DFT results

We ran DFT (r2SCAN) on Y2Zn6Ge3 (P-62m) and found that its density of states within about 0.4 eV of the Fermi level is 0.160 states/eV per atom.

We ran r2SCAN+SOC on a V(S)⁰ center in Ag3HfS4 (#215) (32-atom supercell) and found that its density of states within about 0.4 eV of the Fermi level is 0.504 states/eV per atom.